First-principles data

crystal	case	functional	remark	Ru 3d5/2 core-level binding energy relative to E<sub>F</sub> (calibrated against one experimental peak) [eV]	Ru 3d5/2 chemical shift referenced to the substrate's own Ru 3d5/2 line [eV]
bare Ru(0001)	surface Ru atom (bonded to 9 Ru, and to F of the adsorbate; level with the adsorbate-free surface's top heavy atom) beside intact adsorbed CF2, coverage 0.99 per nm²	PBEsol ΔSCF on r2SCAN+rVV10 geometries	its lab check passed, but had no case like this	279.71	-0.28